Simulation summary

[PBE0-D3(BJ)//ωB97X-D3(BJ)] reaction IrF(g) + e⁻ → Ir⁺(g) + F⁻(g) + e⁻ (remark: not checked against measurements; includes a large, rough spin-orbit shift; a ground state's spin is unsure): thermodynamic energy threshold E_thr at 0 K = 9.58 eV